| Compound | Symmetry | Case | lab value | Theory | Remark | Result |
|---|---|---|---|---|---|---|
| orthorhombic NiLa2O4 | No. 69 | - | NiLa2O4 (phase not stated): ordered moment 1.68 μB (for Ni, neutron diffraction) | DFT-r2SCAN | - | maximum local spin moment 1.498 μ_B |
| monoclinic ordered Sn0.75Ge0.25O | No. 12 | uniaxially strained by +3% along [001] | - | mBJ | - | CBM effective mass 0.35 m_0 |
| HfTiO4 | P-4m2 | - | HfTiO4 (orthorhombic, Pbcn): optical gap 3.42 eV (film, annealed, indirect allowed transition, XPS Hf:Ti 0.38:0.62, optical absorption) | GW (G0W0@LDA) | - | computed band-gap energy 3.9 eV |
| B2 MgAu | No. 221 | - | a = 3.259 Å (CsCl type) | DFT-PBEsol | - | ρ_calc 10.65 g/cm³; average nearest-neighbor distance 2.819 angstrom; lattice parameter a 3.256 angstrom; average Mg-site bond length (8 nearest neighbors) 2.819 angstrom |
| monoclinic AlGa2TiP4 | No. 6 | at the lattice parameters of InGa2AlP4 | - | DFT-PBE | - | DOS within ~0.2 eV of E_F 0.425 states/eV per atom; spin polarization P close to the Fermi level 50.65 %; maximum local spin moment 0.520 μ_B |
| monoclinic Al2Mg3N4 | No. 15 | - | - | PBE0 | - | computed direct gap E_g,dir 4.610 eV |
| orthorhombic CoFe3B4 | No. 44 | uniaxial [100] strain of +1%, laterally clamped | - | SCAN | - | magnetization M 0.6 μB per atom |
| orthorhombic Ba2Cs2Cl3Br3 | No. 25 | at the lattice parameters of Cs2Pb2Cl3Br3 | - | DFT-r2SCAN | doubtful | hole eff. mass (directional harmonic avg.) 1.120 m_0 |
| trigonal SnScGeSbSe5 | No. 156 | (0001) biaxial strain, ε = +2% | - | DFT (LDA) | doubtful: it includes the strain energy of another functional's geometry | strain energy per atom 25.31 meV atom⁻¹ |
| rhombohedral NbZrC2 | No. 166 | uniaxially strained by -1.5% along [0001] | - | PET-MAD-S 1.6 (machine-learned potential) | - | strain energy per atom 3.222 meV atom⁻¹; σ_uniaxial (tensile > 0) -5.601 GPa |
| hexagonal Al2GaN3 | No. 186 | - | - | PW91 | - | relative energy vs. the P3m1 ordering with 17% heteroatomic pairs -0.125 meV atom⁻¹ |
| InCu3O2 | R-3m | at 10 GPa | - | DFT-PBEsol | without LO-TO splitting | maximum zone-center phonon frequency (no LO-TO splitting) 610 cm⁻¹ |